- Ag3In4 (space group I4/mmm): r2SCAN+D3(BJ)-ATM volume 21.6 Å³/atom
- rhombohedral Li2NbO6Ta (space group R-3, No. 148), +1.5% biaxial strain in the (0001) plane: SevenNet-l3i5 (machine-learned potential) volume 11.2 Å³/atom
- antifluorite Rb2S (space group Fm-3m): PBEsol+D3(BJ) calculated band gap 1.99 eV
- tetragonal CoCuMn2Sb2 (space group P-4m2, No. 115), +1.5% biaxial strain in the (100) plane: MACE-MPA-0 (machine-learned potential) volume 18.1 Å³/atom